DFT results

Cd2Zn2S3Se (P3m1)
functional: DFT-PBE
remark: doubtful
static k value: 10.3

Bi2NiRu (P-3m1), (0001) biaxial strain, ε = +1.6%
functional: MACE-MPA-0 (machine-learned potential)
E_strained − E_unstrained: 3.803 meV per atom
average in-plane normal stress (+ tensile, − compressive): 1.853 GPa

Li4CuF5 (I4/mmm)
functional: SevenNet-l3i5 (machine-learned potential)
remark: without LO-TO splitting
highest optical phonon frequency at Γ: 476 cm⁻¹

SnZn2GeO6 (C2/m), ε = +2% along [001], all other strain components zero
functional: rigid-ion Morse (force field)
E_strained − E_unstrained: 3.828 meV per atom
axial stress under uniaxial loading (tensile positive): 5.192 GPa

Cu6Ni2Pt3Co (Pmm2), (100) biaxial strain, ε = -2.4%
functional: DFT-PBEsol
remark: doubtful
E_strained − E_unstrained: 13.09 meV per atom

Zr2LaKO6 (I-42m), biaxially strained by +4.5% in the (100) plane, cell otherwise fixed
functional: DFT-PBEsol
remark: doubtful
me*: 1.81 m0

Pt3S2Se4 (C2/m), C2/m order with 50% unlike pairs
functional: optB88-vdW
computed band gap Eg: 0.00 eV

phenacite-type germanium nitride
functional: r²SCAN+D3(BJ)
remark: doubtful: it includes the strain energy of another functional's geometry
E_form: -0.21 eV per atom
experiment: Ge3N4 (phase not stated): formation enthalpy = -15.7 kcal/mol (298 K)